Crystal, Symmetry, Case, Method, Remark, top zone-centre optical mode [cm-1]
rock-salt YN, Fm-3m, +1.6% biaxial strain in the (110) plane, SOGGA, without LO-TO splitting, 200
gallium tantalate, "P1, #1", -, PET-MAD-S 1.6+D3(BJ) (machine-learned potential), without LO-TO splitting, 984
LaAlOSe2, "P4/nmm, #129", -, MACE-MPA-0 (machine-learned potential), without LO-TO splitting, 479
Ni2Si, Fm-3m, -, LDA, without LO-TO splitting, 420
Pb3SeO6, "R-3, #148", -, PBEsol, without LO-TO splitting, 615
Rb2TeO4, I4/mmm, -, PBEsol, without LO-TO splitting, 708
ordered In0.2Al0.8Sb0.8As0.2, "I-4, #82", -, PET-OMAD-S+D3(BJ) (machine-learned potential), without LO-TO splitting, 336
zinc metastannate, "I4/mcm, #140", -, SevenNet-0 (machine-learned potential), without LO-TO splitting, 868
LaCuP, "P63/mmc, #194", -, PET-OMAD-S (machine-learned potential), without LO-TO splitting, 319
V7Rh, "I4/mmm, #139", -, MACE-MPA-0 (machine-learned potential), without LO-TO splitting, 265
K2PdCu2Cl8, "C2/m, #12", -, PET-OMat-S (machine-learned potential), without LO-TO splitting, 346
Sr2Cu2HgO2Se2, "I4/mmm, #139", -, MACE-MPA-0 (machine-learned potential), without LO-TO splitting, 566
ZrTeHI, R3m, -, rVV10, without LO-TO splitting, 881
Au2InSn, Pmmn, started as Pmmn, MACE-MPA-0 (machine-learned potential), without LO-TO splitting, 160
CH6F6N3As, "R-3m, #166", 3 GPa, r2SCAN+D3(BJ), without LO-TO splitting, 3715
Sr2ZrPbO6, "I4/m, #87", -, PBEsol, without LO-TO splitting, 732
Zr2NiGeSi, "C2/m, #12", -, PBEsol, without LO-TO splitting, 415
CoPt3Fe4, C2/m, -, SevenNet-l3i5 (machine-learned potential), without LO-TO splitting, 335
TaCoPd6, "P-6m2, #187", -, PET-OMat-S (machine-learned potential), without LO-TO splitting, 229
TiNi2Si6, "P-3m1, #164", -, MACE-MPA-0 (machine-learned potential), without LO-TO splitting, 356
MoRuIrO6, "P3m1, #156", -, PET-OMat-S (machine-learned potential), without LO-TO splitting, 595
Pd6Au5Cd, P2/m, -, PBEsol, without LO-TO splitting, 196
Ga3PAs2, "I-4m2, #119", -, PBEsol, without LO-TO splitting, 347
NiO2F, "C2221, #20", -, r2SCAN, without LO-TO splitting, 1075
KLuTe2, R-3m, -, BEEF-vdW, without LO-TO splitting, 148
Mg3Y3PtAgAl, "P-6, #174", -, MACE-MPA-0 (machine-learned potential), without LO-TO splitting, 249
Cu3Pt9Al4, "Amm2, #38", -, SevenNet-l3i5 (machine-learned potential), without LO-TO splitting, 302
Ta2Ag9Ni, "P4/mmm, #123", -, PBEsol, without LO-TO splitting, 182
SrZnBiH, "P3m1, #156", -, optPBE-vdW, without LO-TO splitting, 1191
RbLi2YCl6, R-3, -, SevenNet-l3i5 (machine-learned potential), without LO-TO splitting, 302
cotunnite (PbCl2), Pnma, +1.5% shear strain between [010] and [100], r2SCAN, without LO-TO splitting, 223
C4H16Cl4FeN2, P21/c, at 1.5 GPa, r2SCAN+D3(BJ), without LO-TO splitting, 3357